Simulation summary

B1 PbTe(110) surface, 9.1 Å slab
functional: r2SCAN
surface energy: 0.3 J/m²

Heusler SnNiRh2(110) surface, 4.3 Å slab
functional: PBEsol+SOC
surface energy: 1.7 J/m²

SnBa4F10(100) surface in I4/m, #87, 9.6 Å slab
functional: PBEsol
surface energy: 0.8 J/m²

Rb2NiS2 in Immm, (010) surface, 10.7 Å film
functional: r2SCAN
surface energy: 0.7 J/m²